DFT-r2SCAN gives Sc2Pt2Ni2ZnIn [P-4m2] a ΔHf of -0.73 eV/atom.

HISS+SOC gives SrLiBi [P-6m2, No. 187] (remark: doubtful: the gap is so narrow that the bands may be crossed or inverted) a computed band gap of 0.12 eV.

DFT-r2SCAN predicts that palladium diphosphide [C2/c, No. 15] (-1.6% strain applied along the [001] axis) has an E_strain of 4.237 meV/atom and a uniaxial stress (tension positive) of -5.015 GPa.

DFT-r2SCAN predicts that cadmium metatantalate [Imm2, No. 44] (remark: doubtful) has a CBM effective mass of 0.78 m_0.